{"compound": "CoNiZn2(110)", "space_group": "Fm-3m", "system": "4.0 Å thick film", "method": "rVV10+SOC", "remark": "doubtful: it includes the strain energy of another functional's geometry", "E_surf [J/m^2]": 1.5}
{"compound": "P2Ru3Ti(110)", "space_group": "Pmc21", "system": "9.8 Å thick film", "method": "PET-MAD-S 1.6 (machine-learned potential)", "E_surf [J/m^2]": 2.4}
{"compound": "PbSn2Te3(100)", "space_group": "Immm", "system": "9.0 Å thick film", "method": "WC", "remark": "doubtful: it includes the strain energy of another functional's geometry", "E_surf [J/m^2]": 0.4}
{"compound": "Zr2AuAg", "space_group": "I4/mmm", "system": "(100) surface, 10.6 Å film", "method": "HISS", "remark": "doubtful: it includes the strain energy of another functional's geometry", "E_surf [J/m^2]": 1.5}